hexagonal lanthanum oxide (P3̄m1), Zr_La-V_O associate, 0 charge state, spin-1/2, at the O site with 4 La neighbors at an average distance of 2.39 Å, near-Cs symmetry
functional: PBEsol on HSE06 geometries
remark: this charge is never the stable one
net spin on all the La atoms: 0.49 electrons
net spin on all the O atoms: 0.36 electrons
net spin on all the Zr atoms: 0.15 electrons